hexagonal Re in P63/mmc, hexagonal (sheared along [1-100] on (0001), cell otherwise free to relax) was studied in DFT (PBEsol) (remark: in r2SCAN the structure is unstable, or nearly so, even before it's strained), where its τ_true at shear strain γ = 8.8% equals 11.7 GPa, its τ_true at shear strain γ = 9.2% equals 11.5 GPa, its τ_true at shear strain γ = 9.6% equals 10.9 GPa and its τ_true at shear strain γ = 10.5% equals 9.94 GPa.
Within RPBE, orthorhombic HfO2 in Pca21, orthorhombic (polar orthorhombic cell, lattice parameters b < c < a, shear along [001] on (110), other stresses fully relaxed) is found to have a τ_true at shear strain γ = 1.4% of 1.02 GPa, a τ_true at shear strain γ = 2.4% of 1.76 GPa, a τ_true at shear strain γ = 3% of 2.10 GPa, a τ_true at shear strain γ = 3.5% of 2.41 GPa and a τ_true at shear strain γ = 4.4% of 2.59 GPa.
hexagonal Ti5Si3 in P63/mcm, hexagonal (Mn5Si3-type phase, under pure shear stress on (01-10) along [2-1-10]) was studied in r2SCAN meta-GGA (remark: run without spin, though a magnetic state lies lower at the highest stress), where its τ_true at shear strain γ = 21% equals 18.7 GPa, its τ_true at shear strain γ = 24.5% equals 20.9 GPa, its τ_true at shear strain γ = 28% equals 22.0 GPa and its τ_true at shear strain γ = 29.8% equals 21.9 GPa.
Within DFT (PBEsol), PtAl2 in Fm-3m (fluorite-type structure, in shear on (111) along [-1-12], other stresses relaxed) (remark: past the first instability in r2SCAN) is found to have a τ_true at shear strain γ = 10.5% of 2.44 GPa, a τ_true at shear strain γ = 12.2% of 2.51 GPa, a τ_true at shear strain γ = 13.1% of 2.44 GPa and a τ_true at shear strain γ = 14% of 2.32 GPa.
PdSi in Pnma (MnP-type structure, axes b < a < c, in shear on (001) along [010], other stresses relaxed) was studied in r2SCAN meta-GGA (remark: the structure may change to another form before the highest stress), where its τ_true at shear strain γ = 11.4% equals 7.09 GPa, its τ_true at shear strain γ = 12.2% equals 7.05 GPa and its τ_true at shear strain γ = 14% equals 7.21 GPa.
Within r2SCAN meta-GGA, ZrN in Fm-3m (under a constant hydrostatic pressure of 4 GPa, in shear on (110) along [1-10], other stresses relaxed, stress and strain counted from the hydrostatic state) is found to have a τ_true at shear strain γ = 1.4% of 3.15 GPa, a τ_true at shear strain γ = 3.5% of 7.91 GPa, a τ_true at shear strain γ = 7% of 15.6 GPa and a τ_true at shear strain γ = 10.5% of 22.3 GPa.
CuZn in Pm-3m (in shear on (110) along [1-11], other stresses relaxed) was studied in DFT (PBEsol) (remark: so low a stress is rough, and there may be a later peak), where its τ_true at shear strain γ = 5.2% equals 0.48 GPa, its τ_true at shear strain γ = 5.7% equals 0.45 GPa, its τ_true at shear strain γ = 6.1% equals 0.43 GPa, its τ_true at shear strain γ = 7% equals 0.35 GPa and its τ_true at shear strain γ = 10.5% equals 0.01 GPa.
Within RPBE, hexagonal CdSe in P63mc, hexagonal (wurtzite-type, sheared along [2-1-10] on (0001) with the remaining stresses relaxed to zero) is found to have a τ_true at shear strain γ = 21% of 2.23 GPa, a τ_true at shear strain γ = 24.5% of 2.44 GPa, a τ_true at shear strain γ = 28% of 2.57 GPa, a τ_true at shear strain γ = 31.5% of 2.61 GPa and a τ_true at shear strain γ = 35% of 2.55 GPa.
HfN in Fm-3m (in shear on (111) along [11-2], other stresses relaxed) was studied in DFT (PBEsol) (remark: past the first instability in r2SCAN), where its τ_true at shear strain γ = 28% equals 40.9 GPa, its τ_true at shear strain γ = 31.5% equals 42.6 GPa, its τ_true at shear strain γ = 35% equals 44.0 GPa, its τ_true at shear strain γ = 38.5% equals 45.1 GPa, its τ_true at shear strain γ = 42% equals 45.3 GPa and its τ_true at shear strain γ = 45.5% equals 45.0 GPa.
Within RPBE, tetragonal TiO2 in I41/amd, tetragonal (anatase, shear system (001)[010], all other stress components zero) (remark: past the first instability in r2SCAN) is found to have a τ_true at shear strain γ = 21% of 4.98 GPa.
cubic GaSb in F-43m, cubic (sheared along [1-10] on (110), cell otherwise free to relax) was studied in RPBE, where its τ_true at shear strain γ = 21% equals 3.48 GPa, its τ_true at shear strain γ = 24.5% equals 3.69 GPa, its τ_true at shear strain γ = 28% equals 3.79 GPa, its τ_true at shear strain γ = 31.5% equals 3.75 GPa and its τ_true at shear strain γ = 35% equals 3.65 GPa.
Within r2SCAN meta-GGA, cubic ScN in Fm-3m, cubic (sheared along [1-10] on (110), cell otherwise free to relax) (remark: past the first instability in r2SCAN) is found to have a τ_true at shear strain γ = 7% of 10.2 GPa, a τ_true at shear strain γ = 10.5% of 14.4 GPa, a τ_true at shear strain γ = 14% of 17.8 GPa, a τ_true at shear strain γ = 17.5% of 20.4 GPa, a τ_true at shear strain γ = 21% of 22.0 GPa and a τ_true at shear strain γ = 24.5% of 22.9 GPa.
Within DFT (PBEsol), tetragonal Ru2Al3 in I4/mmm, tetragonal (Os2Al3-type phase, under pure shear stress on (001) along [010]) is found to have a τ_true at shear strain γ = 21% of 16.8 GPa, a τ_true at shear strain γ = 22.8% of 16.9 GPa, a τ_true at shear strain γ = 24.5% of 16.9 GPa, a τ_true at shear strain γ = 26.2% of 16.4 GPa and a τ_true at shear strain γ = 28% of 15.4 GPa.
Ru in Fm-3m (in shear on (111) along [-1-12], other stresses relaxed) was studied in RPBE, where its τ_true at shear strain γ = 1.4% equals 1.96 GPa, its τ_true at shear strain γ = 3.5% equals 4.93 GPa and its τ_true at shear strain γ = 7% equals 10.3 GPa.
hexagonal BN in P63mc, hexagonal (wurtzite-type, sheared along [-12-10] on (10-10) with the remaining stresses relaxed to zero) was studied in RPBE, where its τ_true at shear strain γ = 1.4% equals 5.42 GPa, its τ_true at shear strain γ = 3.5% equals 13.5 GPa, its τ_true at shear strain γ = 7% equals 26.5 GPa, its τ_true at shear strain γ = 10.5% equals 38.6 GPa, its τ_true at shear strain γ = 14% equals 49.4 GPa and its τ_true at shear strain γ = 17.5% equals 58.4 GPa.